Computed values

Q: What does DFT-r2SCAN give for AlGa2ScN4 [#38] ([100] axis strained uniaxially by -0.75%)?
A: The volume is 11.9 Å³/atom.

Task: estimate the DFT-PBEsol result for SnInAgTe4 [#82].
Answer: volume 33.1 Å³/atom